First-principles data

Within r²SCAN+D4, ikunolite (Bi4S3) (R-3m) is found to have a magnetic moment per atom of 0.00 Bohr magnetons per atom. orthorhombic Rb2Bi3 (Immm) was studied in DFT-r2SCAN, where its magnetic moment per atom equals 0.00 Bohr magnetons per atom. Within DFT-r2SCAN, hexagonal ScCo3Si2 (P6/mmm) is found to have a magnetic moment per atom of 0.00 Bohr magnetons per atom. tetragonal ScPt5Ge (P4/mmm) was studied in DFT-r2SCAN, where its magnetic moment per atom equals 0.00 Bohr magnetons per atom.